First-principles data

When ReAg2TlBr8 in P2/m is calculated with r²SCAN+rVV10, the electron mass within layers is 0.68 m_e, the electron density of states mass is 1.6 m_e, the effective density of conduction states at 300 K is 4.9e+19 per cm³, the distance to the next conduction band of its spin is 0.43 eV, the hole mass is 0.34 m_e and the hole mass within layers is 0.27 m_e.